Calculated properties

compound; symmetry; case; functional; result
FeNi; P6̄m2; (112̄0) surface, 7.4 Å film; DFT (PBEsol); surface energy 2.6 J/m2
NbTiO₄; I4̄m2; (100) surface, 5.9 Å film; DFT (PBE); total magnetic moment per atom 0.1 μB/atom